Within r²SCAN, monoclinic RhAsP in P2₁/c, No. 14 is found to have an energy at which optical absorption first reaches 10 per micrometre of 1.219 eV, a spectral reflectance at 589 nm of 47.26 %, an index of refraction at 589 nm of 4.900, an extinction coefficient κ (λ = 589 nm) of 1.533, an index of refraction at 193 nm of 1.567 and an extinction coefficient κ (λ = 193 nm) of 2.334.
triclinic GaAlSbAs in P1, No. 1 was studied in r2SCAN0 (remark: doubtful), where its energy at which optical absorption first reaches 10 per micrometre equals 2.935 eV, its spectral reflectance at 589 nm equals 31.81 %, its index of refraction at 589 nm equals 3.583, its extinction coefficient κ (λ = 589 nm) equals 0.110, its index of refraction at 193 nm equals 1.734 and its extinction coefficient κ (λ = 193 nm) equals 3.299.
LuSc3In2F14 in Imm2 was studied in r²SCAN, where its energy at which optical absorption first reaches 10 per micrometre equals 4.748 eV, its spectral reflectance at 589 nm equals 7.053 %, its index of refraction at 589 nm equals 1.723, its extinction coefficient κ (λ = 589 nm) equals 0.000, its index of refraction at 193 nm equals 1.284 and its extinction coefficient κ (λ = 193 nm) equals 0.772.
monoclinic Cs₂NaLiGe₂F₁₂ in C2, No. 5 was studied in PBEsol, where its energy at which optical absorption first reaches 10 per micrometre equals 7.030 eV, its spectral reflectance at 589 nm equals 3.295 %, its index of refraction at 589 nm equals 1.444, its extinction coefficient κ (λ = 589 nm) equals 0.000, its index of refraction at 193 nm equals 1.642 and its extinction coefficient κ (λ = 193 nm) equals 0.014.
Within r²SCAN, orthorhombic Be₈S₇O in Imm2, No. 44 is found to have an energy at which optical absorption first reaches 10 per micrometre of 5.536 eV, a spectral reflectance at 589 nm of 15.50 %, an index of refraction at 589 nm of 2.299, an extinction coefficient κ (λ = 589 nm) of 0.000, an index of refraction at 193 nm of 3.587 and an extinction coefficient κ (λ = 193 nm) of 0.751.
Within r²SCAN, cubic LiCu₃TiTe₄ in P4̄3m, No. 215 is found to have an energy at which optical absorption first reaches 10 per micrometre of 1.779 eV, a spectral reflectance at 589 nm of 44.26 %, an index of refraction at 589 nm of 3.979, an extinction coefficient κ (λ = 589 nm) of 1.940, an index of refraction at 193 nm of 2.032 and an extinction coefficient κ (λ = 193 nm) of 1.710.
monoclinic Li₂ZnGeS₄ in C2, No. 5 was studied in HSE06, where its energy at which optical absorption first reaches 10 per micrometre equals 4.303 eV, its spectral reflectance at 589 nm equals 15.79 %, its index of refraction at 589 nm equals 2.319, its extinction coefficient κ (λ = 589 nm) equals 0.000, its index of refraction at 193 nm equals 2.969 and its extinction coefficient κ (λ = 193 nm) equals 1.244.
Within B3LYP, monoclinic Ge₂Mg₂S₃Te in Cm, No. 8 is found to have an energy at which optical absorption first reaches 10 per micrometre of 2.692 eV, a spectral reflectance at 589 nm of 31.77 %, an index of refraction at 589 nm of 3.582, an extinction coefficient κ (λ = 589 nm) of 0.047, an index of refraction at 193 nm of 1.936 and an extinction coefficient κ (λ = 193 nm) of 2.064.
monoclinic MgZn₃Hf₄N₈ in C2, No. 5 was studied in HSE06, where its energy at which optical absorption first reaches 10 per micrometre equals 4.602 eV, its spectral reflectance at 589 nm equals 16.67 %, its index of refraction at 589 nm equals 2.380, its extinction coefficient κ (λ = 589 nm) equals 0.000, its index of refraction at 193 nm equals 2.712 and its extinction coefficient κ (λ = 193 nm) equals 1.488.
Mg4SnSe3Te2 in Cm was studied in HSE06, where its energy at which optical absorption first reaches 10 per micrometre equals 2.316 eV, its spectral reflectance at 589 nm equals 33.61 %, its index of refraction at 589 nm equals 3.755, its extinction coefficient κ (λ = 589 nm) equals 0.129, its index of refraction at 193 nm equals 1.983 and its extinction coefficient κ (λ = 193 nm) equals 2.182.
orthorhombic BaLuAgS₃ in Cmcm, No. 63 was studied in HSE06, where its energy at which optical absorption first reaches 10 per micrometre equals 3.928 eV, its spectral reflectance at 589 nm equals 21.05 %, its index of refraction at 589 nm equals 2.696, its extinction coefficient κ (λ = 589 nm) equals 0.000, its index of refraction at 193 nm equals 2.192 and its extinction coefficient κ (λ = 193 nm) equals 1.828.
Within HSE06, Rb5CuO2Te in P4/mmm is found to have an energy at which optical absorption first reaches 10 per micrometre of 3.839 eV, a spectral reflectance at 589 nm of 9.049 %, an index of refraction at 589 nm of 1.861, an extinction coefficient κ (λ = 589 nm) of 0.000, an index of refraction at 193 nm of 1.805 and an extinction coefficient κ (λ = 193 nm) of 1.143.
orthorhombic Rb₂LiSb in Cmcm, No. 63 was studied in r²SCAN, where its energy at which optical absorption first reaches 10 per micrometre equals 2.146 eV, its spectral reflectance at 589 nm equals 30.21 %, its index of refraction at 589 nm equals 3.393, its index of refraction at 193 nm equals 1.091 and its extinction coefficient κ (λ = 193 nm) equals 0.942.
Within SCAN+rVV10, monoclinic La₃AgO₆ in P2/m, No. 10 is found to have an energy at which optical absorption first reaches 10 per micrometre of 2.300 eV, a spectral reflectance at 589 nm of 22.40 %, an index of refraction at 589 nm of 2.768, an extinction coefficient κ (λ = 589 nm) of 0.268, an index of refraction at 193 nm of 2.527 and an extinction coefficient κ (λ = 193 nm) of 0.982.
Within HSE03, monoclinic Mg₄SnSe₂STe₂ in Pm, No. 6 is found to have an energy at which optical absorption first reaches 10 per micrometre of 2.263 eV, a spectral reflectance at 589 nm of 33.95 %, an index of refraction at 589 nm of 3.784, an extinction coefficient κ (λ = 589 nm) of 0.179, an index of refraction at 193 nm of 1.978 and an extinction coefficient κ (λ = 193 nm) of 2.197.
monoclinic In₂Ga₂Te₅S in Cm, No. 8 was studied in r2SCAN+D3(BJ), where its energy at which optical absorption first reaches 10 per micrometre equals 1.734 eV, its spectral reflectance at 589 nm equals 36.80 %, its index of refraction at 589 nm equals 3.806, its extinction coefficient κ (λ = 589 nm) equals 0.994, its index of refraction at 193 nm equals 1.472 and its extinction coefficient κ (λ = 193 nm) equals 2.280.
GaIn2N3 in Cc was studied in PBEsol, where its energy at which optical absorption first reaches 10 per micrometre equals 1.954 eV, its spectral reflectance at 589 nm equals 22.13 %, its index of refraction at 589 nm equals 2.665, its extinction coefficient κ (λ = 589 nm) equals 0.508, its index of refraction at 193 nm equals 2.115 and its extinction coefficient κ (λ = 193 nm) equals 1.422.
rhombohedral Al₆AsP₅ in R3, No. 146 was studied in PBEsol, where its energy at which optical absorption first reaches 10 per micrometre equals 3.100 eV, its spectral reflectance at 589 nm equals 30.09 %, its index of refraction at 589 nm equals 3.430, its extinction coefficient κ (λ = 589 nm) equals 0.000 and its extinction coefficient κ (λ = 193 nm) equals 2.702.
Within PBEsol, trigonal NaCuTiF₆ in P312, No. 149 is found to have an energy at which optical absorption first reaches 10 per micrometre of 0.929 eV, a spectral reflectance at 589 nm of 1.247 %, an index of refraction at 589 nm of 1.251, an extinction coefficient κ (λ = 589 nm) of 0.000 and an index of refraction at 193 nm of 1.317.
Experimentally, Sb2OS2 (kermesite, P-1) has a refractive index of 2.75 (at 589 nm, anisotropic crystal). Within HSE12, tetragonal Sb₂OS₂ in P4/nmm, No. 129 is found to have an energy at which optical absorption first reaches 10 per micrometre of 1.113 eV, a spectral reflectance at 589 nm of 54.23 %, an index of refraction at 589 nm of 4.453, an extinction coefficient κ (λ = 589 nm) of 3.029, an index of refraction at 193 nm of 1.613 and an extinction coefficient κ (λ = 193 nm) of 2.599.
Within PBEsol, LiCu3ZrTe4 in P-43m is found to have an energy at which optical absorption first reaches 10 per micrometre of 1.996 eV, a spectral reflectance at 589 nm of 40.45 %, an index of refraction at 589 nm of 4.338, an extinction coefficient κ (λ = 589 nm) of 0.801, an index of refraction at 193 nm of 2.004 and an extinction coefficient κ (λ = 193 nm) of 2.098.
monoclinic SrMg₂Al₂N₄ in Cm, No. 8 was studied in PBEsol, where its energy at which optical absorption first reaches 10 per micrometre equals 3.351 eV, its spectral reflectance at 589 nm equals 18.64 %, its index of refraction at 589 nm equals 2.520, its extinction coefficient κ (λ = 589 nm) equals 0.000, its index of refraction at 193 nm equals 2.184 and its extinction coefficient κ (λ = 193 nm) equals 1.211.
monoclinic K₃Na₃Cd₃SnPb₂S₁₂ in C2, No. 5 was studied in TPSSh, where its energy at which optical absorption first reaches 10 per micrometre equals 2.688 eV, its spectral reflectance at 589 nm equals 18.07 %, its index of refraction at 589 nm equals 2.479, its extinction coefficient κ (λ = 589 nm) equals 0.000, its index of refraction at 193 nm equals 2.102 and its extinction coefficient κ (λ = 193 nm) equals 1.313.
orthorhombic BaTeS₃ in Pnma, No. 62 was studied in HSE06, where its energy at which optical absorption first reaches 10 per micrometre equals 3.056 eV, its spectral reflectance at 589 nm equals 25.81 %, its index of refraction at 589 nm equals 3.065, its extinction coefficient κ (λ = 589 nm) equals 0.000, its index of refraction at 193 nm equals 2.166 and its extinction coefficient κ (λ = 193 nm) equals 1.506.